{"compound": "H at the Σ3 (111)[1-10] symmetric tilt grain boundary in fcc Cu", "system": "one solute atom per 0.66 nm²", "method": "r2SCAN meta-GGA", "remark": "this method missed its lab check", "segregation energy from an interstitial site in bulk Cu (negative if bound) (most stable site) [eV]": -0.01}